Simulation summary

Q: What does DFT-LDA give for Zn2AsBr (R3m, #160) (+1.5% strain applied along the [11-20] axis)?
A: The energy relative to the unstrained cell is 0.904 meV/atom and the uniaxial stress, positive in tension is 0.916 GPa.

Task: estimate the PBE+D3(BJ) result for Ga2SeS (P-6m2) (-0.5% biaxial strain in the (0001) plane).
Answer: energy relative to the unstrained cell 0.550 meV/atom and mean in-plane stress, positive in tension -0.629 GPa

Q: What does GGA-PBEsol give for Ga2AlP2Sb (Imm2) (-2.25% biaxial strain in the (001) plane)?
A: The energy relative to the unstrained cell is 8.645 meV/atom and the mean in-plane stress, positive in tension is -2.773 GPa.

Q: What does CHGNet 0.3.0 (machine-learned potential) give for Ga$_{3}$NO$_{3}$ (R$\bar{3}$m) (uniaxial strain ε = -1% along [11$\bar{2}$0])?
A: The energy relative to the unstrained cell is 0.637 meV/atom and the uniaxial stress, positive in tension is -1.849 GPa.

Q: What does DFT-LDA give for Ag2Se (P212121) (-1.5% biaxial strain in the (001) plane) (remark: doubtful: it relaxed to a cell whose proportions differ from the given one's by over 8%)?
A: The energy relative to the unstrained cell is 2.345 meV/atom and the mean in-plane stress, positive in tension is -1.283 GPa.

Q: What does MACE-MPA-0 (machine-learned potential) give for CoPtCu (P3m1) (+0.8% biaxial strain in the (0001) plane)?
A: The energy relative to the unstrained cell is 1.916 meV/atom and the mean in-plane stress, positive in tension is 2.844 GPa.

Task: estimate the PET-OMAD-S (machine-learned potential) result for Al$_{5}$In$_{2}$ (C2/m) (under biaxial strain of +0.5% in the (100) plane).
Answer: energy relative to the unstrained cell 0.207 meV/atom and mean in-plane stress, positive in tension 0.331 GPa

Task: estimate the rigid-ion Morse (force field) result for SnZn$_{2}$GeO$_{6}$ (R3) (+3% (10$\bar{1}$0) biaxial strain, out-of-plane dimension fixed).
Answer: energy relative to the unstrained cell 26.10 meV/atom and mean in-plane stress, positive in tension 12.65 GPa

Task: estimate the DFT-LDA result for ordered Hf$_{0.25}$Ti$_{0.75}$O$_{2}$ (Cmmm) (+1% (001) biaxial strain, out-of-plane dimension fixed).
Answer: energy relative to the unstrained cell 3.333 meV/atom and mean in-plane stress, positive in tension 4.886 GPa

Q: What does PBE+D3(BJ) give for GaTlSeTe (P$\bar{6}$m2) (under biaxial strain of +1.5% in the (0001) plane)?
A: The energy relative to the unstrained cell is 2.741 meV/atom and the mean in-plane stress, positive in tension is 0.989 GPa.

Q: What does GGA-PBEsol give for SiCO4 (P2) (-2.4% biaxial strain in the (010) plane)?
A: The energy relative to the unstrained cell is 9.704 meV/atom and the mean in-plane stress, positive in tension is -6.823 GPa.

Q: What does r²SCAN+D3(BJ) give for Ti$_{4}$LaSr$_{2}$NaO$_{12}$ (P$\bar{4}$2m) (under biaxial strain of -0.8% in the (001) plane)?
A: The energy relative to the unstrained cell is 1.599 meV/atom and the mean in-plane stress, positive in tension is -2.780 GPa.

Q: What does PBE+D3(BJ) give for Bi2Te3 (R-3m) (+2% biaxial strain in the (0001) plane, other dimensions held)?
A: The energy relative to the unstrained cell is 7.434 meV/atom and the mean in-plane stress, positive in tension is 1.699 GPa.

Task: estimate the GGA-PBEsol result for NbLaPb$_{2}$O$_{6}$ (Pmm2) (uniaxially strained by -3% along [001], zero transverse strain).
Answer: energy relative to the unstrained cell 3.050 meV/atom and uniaxial stress, positive in tension -1.570 GPa

Q: What does GGA-PBEsol give for cubic SrF$_{2}$ (Fm$\bar{3}$m) (-2.25% (001) biaxial strain, out-of-plane dimension fixed)?
A: The energy relative to the unstrained cell is 10.52 meV/atom and the mean in-plane stress, positive in tension is -4.322 GPa.

Task: estimate the GGA-PBE result for HfFe$_{2}$Si$_{2}$ (Pbcm) (under biaxial strain of -1.5% in the (100) plane) (remark: doubtful).
Answer: energy relative to the unstrained cell 8.035 meV/atom

Q: What does PET-OMat-S (machine-learned potential) give for MnLa$_{2}$Sb$_{4}$ (P$\bar{4}$m2) (+5.4% shear deformation between [100] and [001])?
A: The energy relative to the unstrained cell is 8.129 meV/atom and the shear stress is 1.649 GPa.

Q: What does PET-OMat-S (machine-learned potential) give for a two-dimensional (2D) nanosheet of BiSbSeTe$_{2}$ (in-plane uniaxial ε = +4.5%, ⊥ shortest lattice translation, other dimensions kept constant)?
A: The energy relative to the unstrained cell is 10.40 meV/atom and the uniaxial stress, positive in tension is 2.271 N/m.

Q: What does PET-OMAD-S (machine-learned potential) give for Nb$_{2}$Ta$_{2}$HfC$_{5}$ (Cm) (under biaxial strain of -0.8% in the (001) plane)?
A: The energy relative to the unstrained cell is 2.520 meV/atom and the mean in-plane stress, positive in tension is -4.522 GPa.

Task: estimate the CHGNet 0.3.0 (machine-learned potential) result for Co$_{3}$Rh$_{3}$Ti$_{2}$ (P$\bar{4}$m2) (under biaxial strain of +1.5% in the (001) plane).
Answer: energy relative to the unstrained cell 1.674 meV/atom and mean in-plane stress, positive in tension 1.392 GPa

Task: estimate the SevenNet-l3i5 (machine-learned potential) result for Ti$_{2}$WHfSi$_{4}$ (Pm) (+3% (010) biaxial strain, out-of-plane dimension fixed).
Answer: energy relative to the unstrained cell 30.38 meV/atom and mean in-plane stress, positive in tension 9.876 GPa

Task: estimate the r²SCAN result for PbZrBa$_{2}$O$_{6}$ (Fm$\bar{3}$m) (under biaxial strain of +1.5% in the (111) plane).
Answer: energy relative to the unstrained cell 5.264 meV/atom and mean in-plane stress, positive in tension 3.895 GPa

Task: estimate the PET-OMAD-S (machine-learned potential) result for GaBAs$_{2}$ (R3m) (under biaxial strain of +3% in the (0001) plane).
Answer: energy relative to the unstrained cell 17.07 meV/atom and mean in-plane stress, positive in tension 4.904 GPa

Task: estimate the SevenNet-0 (machine-learned potential) result for a sheet of VSnSe4 (+0.8% biaxial strain in its plane).
Answer: energy relative to the unstrained cell 0.742 meV/atom and mean in-plane stress, positive in tension 0.361 N/m

Task: estimate the MACE-MPA-0 (machine-learned potential) result for B3As2Sb (P3m1) (-2.4% uniaxial strain along [0001]).
Answer: energy relative to the unstrained cell 6.198 meV/atom and uniaxial stress, positive in tension -5.366 GPa

Task: estimate the GGA-PBEsol result for In$_{2}$CS (P3m1) (under biaxial strain of +2% in the (0001) plane).
Answer: energy relative to the unstrained cell 8.537 meV/atom and mean in-plane stress, positive in tension 3.297 GPa

Q: What does PET-MAD-S 1.6 (machine-learned potential) give for Pb$_{3}$La$_{5}$ (P6$_{3}$/mcm) (under biaxial strain of +2.4% in the (0001) plane)?
A: The energy relative to the unstrained cell is 7.533 meV/atom and the mean in-plane stress, positive in tension is 1.369 GPa.

Q: What does DFT-LDA give for hexagonal BN (uniaxially strained by +3% along [1$\bar{1}$00], zero transverse strain)?
A: The energy relative to the unstrained cell is 21.32 meV/atom and the uniaxial stress, positive in tension is 25.30 GPa.

Task: estimate the GGA-PBEsol result for AgSc$_{2}$KO$_{4}$ (C2/m) (uniaxial strain ε = +1.5% along [100]).
Answer: energy relative to the unstrained cell 0.119 meV/atom and uniaxial stress, positive in tension 0.358 GPa

Task: estimate the Stillinger-Weber (force field) result for 8H-ZnS (uniaxial strain ε = +4.5% along [0001]).
Answer: energy relative to the unstrained cell 8.056 meV/atom and uniaxial stress, positive in tension 3.152 GPa

Q: What does PET-OMat-S (machine-learned potential) give for Zn$_{2}$Te$_{3}$O$_{8}$ (C2/c) (+3% (001) biaxial strain, out-of-plane dimension fixed)?
A: The energy relative to the unstrained cell is 8.291 meV/atom and the mean in-plane stress, positive in tension is 2.611 GPa.

Task: estimate the DFT-LDA result for ordered PbS$_{0.75}$Se$_{0.25}$ (Cmmm) (under biaxial strain of -1.5% in the (001) plane).
Answer: energy relative to the unstrained cell 3.890 meV/atom and mean in-plane stress, positive in tension -1.752 GPa